Crystal, Space group, Method, Result
C2H4N8O6, "P-1, no. 2", r²SCAN+rVV10 shifted to the HSE06 gap, refractive index at 589 nm (at 18° from c) 1.67; refractive index at 589 nm (at 36° from b) 1.77; refractive index at 589 nm (at 38° from a) 1.86
CuCo(PO4)2, P21/m, r²SCAN+U shifted to the HSE06 gap, refractive index at 589 nm (at 24° from a) 1.89; refractive index at 589 nm (along b) 2.28; refractive index at 589 nm (at 30° from c) 3.25
vanadyl arsenate, "Pnma, no. 62", r²SCAN shifted to the HSE06 gap, refractive index at 589 nm (along a) 2.11; refractive index at 589 nm (along b) 2.08; refractive index at 589 nm (along c) 2.13
tin diiodide, "C2/m, no. 12", r²SCAN+rVV10 shifted to the HSE06 gap, refractive index at 589 nm (at 38° from c) 3.03; refractive index at 589 nm (at 40° from a) 3.09; refractive index at 589 nm (along b) 3.23